Computed values

Holes in Sc2TeSe2 (space group Immm) was studied in HSE06 with spin–orbit coupling, where its Seebeck coefficient at 900 K (doping 1e+18 per cm³) equals 527 μV/K, its Seebeck coefficient at 900 K (doping 1e+19 per cm³) equals 337 μV/K, its Seebeck coefficient at 900 K (doping 1e+20 per cm³) equals 184 μV/K and its Seebeck coefficient at 900 K (doping 1e+21 per cm³) equals 95 μV/K.
Within r2SCAN with spin–orbit coupling, electrons in CuGaGeS4 (space group I-4) is found to have a Seebeck coefficient at 900 K (doping 1e+18 per cm³) of -657 μV/K, a Seebeck coefficient at 900 K (doping 1e+19 per cm³) of -459 μV/K, a Seebeck coefficient at 900 K (doping 1e+20 per cm³) of -270 μV/K and a Seebeck coefficient at 900 K (doping 1e+21 per cm³) of -122 μV/K.
Holes in Sr2MgWO6 (space group #225) was studied in HSE06 with spin–orbit coupling, where its Seebeck coefficient at 900 K (doping 1e+18 per cm³) equals 844 μV/K, its Seebeck coefficient at 900 K (doping 1e+19 per cm³) equals 645 μV/K, its Seebeck coefficient at 900 K (doping 1e+20 per cm³) equals 447 μV/K and its Seebeck coefficient at 900 K (doping 1e+21 per cm³) equals 250 μV/K.
Holes in Cu2MgSiSe4 (space group Pmn21) was studied in r2SCAN with spin–orbit coupling, where its Seebeck coefficient at 900 K (doping 1e+18 per cm³) equals 716 μV/K, its Seebeck coefficient at 900 K (doping 1e+19 per cm³) equals 520 μV/K, its Seebeck coefficient at 900 K (doping 1e+20 per cm³) equals 327 μV/K and its Seebeck coefficient at 900 K (doping 1e+21 per cm³) equals 164 μV/K.
Conduction electrons in Na2SnGe2O6(OH)2 (space group #2) was studied in r2SCAN with spin–orbit coupling, where its Seebeck coefficient at 900 K (doping 1e+18 per cm³) equals -524 μV/K, its Seebeck coefficient at 900 K (doping 1e+19 per cm³) equals -327 μV/K and its Seebeck coefficient at 900 K (doping 1e+20 per cm³) equals -146 μV/K.
Holes in K3Sb2(NO3)2F7 (space group #12) was studied in HSE06 with spin–orbit coupling (remark: The holes are so heavy that they may hop rather than move in bands, which the calculation assumes), where its Seebeck coefficient at 900 K (doping 1e+18 per cm³) equals 796 μV/K, its Seebeck coefficient at 900 K (doping 1e+19 per cm³) equals 598 μV/K, its Seebeck coefficient at 900 K (doping 1e+20 per cm³) equals 399 μV/K and its Seebeck coefficient at 900 K (doping 1e+21 per cm³) equals 200 μV/K.
Within r2SCAN with spin–orbit coupling, holes in YSc(AsO4)2 (space group I-4m2) is found to have a Seebeck coefficient at 900 K (doping 1e+18 per cm³) of 869 μV/K, a Seebeck coefficient at 900 K (doping 1e+19 per cm³) of 670 μV/K, a Seebeck coefficient at 900 K (doping 1e+20 per cm³) of 472 μV/K and a Seebeck coefficient at 900 K (doping 1e+21 per cm³) of 277 μV/K.
Conduction electrons in BaAg2GeSe2S2 (space group #5) was studied in r2SCAN with spin–orbit coupling (remark: The undoped crystal's own electrons and holes change the coefficient by 10 μV/K or more up to 10¹⁸ per cm³ at 900 K, and the second set's often at heavier doping and lower temperature too. Those values hang on the gap, and on giving electrons and holes the same relaxation time. r2SCAN usually makes a gap too narrow. HSE06 gives these bands a gap of 1.29 eV), where its Seebeck coefficient at 900 K (doping 1e+18 per cm³) equals -448 μV/K, its Seebeck coefficient at 900 K (doping 1e+19 per cm³) equals -382 μV/K, its Seebeck coefficient at 900 K (doping 1e+20 per cm³) equals -199 μV/K and its Seebeck coefficient at 900 K (doping 1e+21 per cm³) equals -78 μV/K.
Holes in NaAuSe2 (space group #14) was studied in r2SCAN with spin–orbit coupling (remark: The undoped crystal's own electrons and holes change the coefficient by 10 μV/K or more up to 10¹⁹ per cm³ at 900 K, and the second set's often at heavier doping and lower temperature too. Those values hang on the gap, and on giving electrons and holes the same relaxation time. r2SCAN usually makes a gap too narrow. HSE06 gives these bands a gap of 1.56 eV), where its Seebeck coefficient at 900 K (doping 1e+18 per cm³) equals 109 μV/K, its Seebeck coefficient at 900 K (doping 1e+19 per cm³) equals 567 μV/K, its Seebeck coefficient at 900 K (doping 1e+20 per cm³) equals 391 μV/K and its Seebeck coefficient at 900 K (doping 1e+21 per cm³) equals 197 μV/K.
Conduction electrons in MgZrN2 (space group #62) was studied in HSE06 with spin–orbit coupling, where its Seebeck coefficient at 900 K (doping 1e+18 per cm³) equals -630 μV/K, its Seebeck coefficient at 900 K (doping 1e+19 per cm³) equals -432 μV/K, its Seebeck coefficient at 900 K (doping 1e+20 per cm³) equals -238 μV/K and its Seebeck coefficient at 900 K (doping 1e+21 per cm³) equals -87 μV/K.
Holes in Li2O (space group #136) was studied in HSE06 with spin–orbit coupling, where its Seebeck coefficient at 900 K (doping 1e+18 per cm³) equals 780 μV/K, its Seebeck coefficient at 900 K (doping 1e+19 per cm³) equals 582 μV/K, its Seebeck coefficient at 900 K (doping 1e+20 per cm³) equals 386 μV/K and its Seebeck coefficient at 900 K (doping 1e+21 per cm³) equals 207 μV/K.
Within r2SCAN with spin–orbit coupling, holes in Ba2LaAg5Se6 (space group C2/m) is found to have a Seebeck coefficient at 900 K (doping 1e+18 per cm³) of 659 μV/K, a Seebeck coefficient at 900 K (doping 1e+19 per cm³) of 462 μV/K, a Seebeck coefficient at 900 K (doping 1e+20 per cm³) of 272 μV/K and a Seebeck coefficient at 900 K (doping 1e+21 per cm³) of 125 μV/K.
Within r2SCAN with spin–orbit coupling, conduction electrons in K2Pb(OH)6 (space group #148) is found to have a Seebeck coefficient at 900 K (doping 1e+18 per cm³) of -550 μV/K, a Seebeck coefficient at 900 K (doping 1e+19 per cm³) of -353 μV/K and a Seebeck coefficient at 900 K (doping 1e+20 per cm³) of -170 μV/K.
Within HSE06 with spin–orbit coupling, holes in MgCd2Se2S (space group #36) is found to have a Seebeck coefficient at 900 K (doping 1e+18 per cm³) of 713 μV/K, a Seebeck coefficient at 900 K (doping 1e+19 per cm³) of 515 μV/K, a Seebeck coefficient at 900 K (doping 1e+20 per cm³) of 319 μV/K and a Seebeck coefficient at 900 K (doping 1e+21 per cm³) of 146 μV/K.
Within HSE06 with spin–orbit coupling, holes in TaCoSi (space group #62) is found to have a Seebeck coefficient at 900 K (doping 1e+18 per cm³) of -1 μV/K, a Seebeck coefficient at 900 K (doping 1e+19 per cm³) of -1 μV/K, a Seebeck coefficient at 900 K (doping 1e+20 per cm³) of 1 μV/K and a Seebeck coefficient at 900 K (doping 1e+21 per cm³) of 14 μV/K.
Holes in ScPS4 (space group #2) was studied in r2SCAN with spin–orbit coupling, where its Seebeck coefficient at 900 K (doping 1e+18 per cm³) equals 757 μV/K, its Seebeck coefficient at 900 K (doping 1e+19 per cm³) equals 559 μV/K, its Seebeck coefficient at 900 K (doping 1e+20 per cm³) equals 362 μV/K and its Seebeck coefficient at 900 K (doping 1e+21 per cm³) equals 175 μV/K.